Simulation summary

CaSc2ON2 [I4/mmm] by r²SCAN → shear modulus 127 GPa, Young's modulus 304 GPa
ZrRe2 [P63/mmc] by PBE → shear modulus 65.6 GPa, Young's modulus 181 GPa
Nb2NH [P3m1] by r²SCAN → shear modulus 64 GPa, Young's modulus 175 GPa
HoAu3 [I4/mmm] by PBE → shear modulus 23.6 GPa, Young's modulus 66 GPa